Calculated properties

1. Pt5S2Se6Te2 in Cm, neutral Pt vacancy (next to 4 Se and 2 Te), 30-atom cell, from the pure elements: HSE06+D3(BJ) (remark: doubtful: it includes the strain energy of another functional's geometry) defect formation energy 3.78 eV
2. Ca1 Hf4 Sb8 Sr3 in R-3m, no. 166: PET-OMat-S (machine-learned potential) elastic constant C44 43.29 GPa, highest zone-centre vibration of the computed cell 159.2 cm⁻¹, energy of mixing from CaHfSb2 and SrHfSb2 in the R-3m structure 4.157 meV/atom, Poisson's ratio (Hill average) 0.286, longitudinal speed of sound in a polycrystal 3.542 km/s, transverse speed of sound in a polycrystal 1.939 km/s
3. Cd8 Mg2 S1 Se1 Te8 in P1, no. 1: HSE06 hybrid DFT energy of formation -0.71 eV/atom
4. C1 N1 Ta2 in P-3m1, no. 164, neutral Ta monovacancy (V<sub>Ta</sub>) (next to 3 C and 3 N), supercell of 32 atoms: SCAN density of states within about 0.4 eV of the Fermi level 0.397 states/eV per atom
5. Au2 Ir3 La4 Rh1 in Cm, no. 8: BLYP (remark: doubtful: it includes the strain energy of another functional's geometry) energy of mixing from La2Rh2Au and La2Ir2Au in the Cmmm structure -1.903 meV/atom
6. B1 Hf2 Te1 in R-3m, no. 166, neutral B monovacancy (V<sub>B</sub>), supercell of 28 atoms: HSE06 hybrid DFT density of states within about 0.4 eV of the Fermi level 0.298 states/eV per atom
7. ZrPtSe4 in C2/m: r²SCAN+D3(BJ) mean electron mass 0.51 m_e
8. Cu1 Ti3 in Pm-3n, no. 223, neutral Ti antisite on the Cu site (Ti<sub>Cu</sub>), supercell of 32 atoms: r2SCAN meta-GGA density of states within about 0.4 eV of the Fermi level 1.242 states/eV per atom
9. P4 Pd1 Si3 in I-42m, no. 121: HSE06 hybrid DFT theoretical widest gap near the Fermi level 0.964 eV, theoretical gap between filled and empty levels 0.964 eV
10. Co3 Fe5 Pd2 in P4/mmm, no. 123, (110) surface plane, 7.7 Å thick film: DFT (PBEsol) net moment 1.99 μB/atom
11. Hg4N2ICl in P63/mmc: DFT (PBEsol) shear modulus (Hill average) 11.92 GPa, Young's modulus (Hill average) 33.46 GPa, elastic constant C11 69.33 GPa, elastic constant C12 47.85 GPa, elastic constant C13 46.71 GPa, elastic constant C33 108.1 GPa
12. Ni8 W1 in I4/mmm, no. 139, (001) surface plane, 7.1 Å thick film: r2SCAN meta-GGA mean distance to the nearest neighbour 2.436 Å, distance between the film's outermost nuclei 5.257 Å, shortest distance between two atoms 2.429 Å
13. Cu1 Rh1 Se4 in P2/m, no. 10, (100) surface plane, 14.4 Å thick film: PET-OMat-S (machine-learned potential) surface energy 0.36 J/m2
14. Ir1 Mo3 in Pm-3n, no. 223, Ir-site Pt (Pt<sub>Ir</sub>), substitution level 1/8: HSE06 hybrid DFT substitution energy 0.04 eV
15. Ba2TaN3 in C2/c, (001) surface, 13.2 Å film: rev-vdW-DF2 electron affinity 1.90 eV
16. In1 Se3 Y1 in P2<sub>1</sub>/m, no. 11, (010) surface plane, 14.5 Å thick film: HLE16 electron affinity 4.65 eV
17. As1 Pt10 Sb1 Sc2 in I4/mmm, no. 139: DFT (PBEsol) (remark: doubtful: the average over energy may be far from the value at the Fermi level itself, and can even change the other way) density of states within about 0.4 eV of the Fermi level 0.229 states/eV per atom
18. Ta2AlO6 in P42/mnm: DFT (PBEsol) lowest optical phonon at the zone centre (negative if imaginary) -56.69 cm⁻¹
19. B11 TiAu in P4/nmm, no. 129, Au-site Rh (Rh<sub>Au</sub>), substitution level 1/16: DFT-LDA density of states within about 0.4 eV of the Fermi level 0.683 states/eV per atom
20. Cl4 Fe1 Pd1 in I-4, no. 82, Fe-site Al (Al<sub>Fe</sub>), substitution level 1/4: DFT (PBEsol) net spin moment of the cell 11 μB, largest spin moment on one atom 3.391 μB
21. Co1 Ni3 Sc4 in P4/mmm, no. 123, (110) surface plane, 11.0 Å thick film: DFT (PBEsol) work function 3.72 eV
22. In1 S1 Sb1 in C2/m, no. 12, 2D slab, 2 ML: mTASK ionization energy 5.38 eV
23. Ni7 Sn1 in P-6m2, no. 187, neutral Ni monovacancy (V<sub>Ni</sub>) (site 1 of 3), supercell of 24 atoms: r2SCAN meta-GGA mean outward shift of the defect site's first shell of neighbours 0.005 Å, largest shift of a host atom 0.025 Å
24. Ca1 Sn1 Sr1 in F-43m, no. 216: HSE06 hybrid DFT energy of formation -0.66 eV/atom
25. Ag4 Cu3 in R-3m, no. 166, neutral Ag monovacancy (V<sub>Ag</sub>) (next to 9 Ag and 3 Cu), 28-atom cell, Ag-rich growth conditions: DFT-LDA (remark: doubtful: it includes the strain energy of another functional's geometry) defect formation energy 1.18 eV
26. Mg1 O6 V2 Zn1 in Amm2, no. 38: TM energy of formation -2.29 eV/atom
27. HfZrFe2Cu in Cc: OFR2 (remark: doubtful: it includes the strain energy of another functional's geometry) energy of formation -0.07 eV/atom
28. Al3 Cu2 Ru1 in P4/mmm, no. 123, (110) surface plane, 12.8 Å thick film: r²SCAN+rVV10 theoretical band gap 0.00 eV
29. Ca1 Ga4 in I4/mmm, no. 139, (100) surface plane, 6.5 Å thick film: HSE06 hybrid DFT theoretical band gap 0.00 eV
30. As4 Cd1 In4 Se1 in R3m, no. 160, (11-20) surface plane, 6.5 Å thick film: DFT-LDA electron affinity 4.64 eV
31. VCo3Ga2 in P4/mmm: DFT (PBEsol) bulk modulus 216 GPa
32. C1 N2 Nb1 Ta2 in P3m1, no. 156, (11-20) surface plane, 8.9 Å thick film: PET-OMat-S (machine-learned potential) surface energy 2.65 J/m2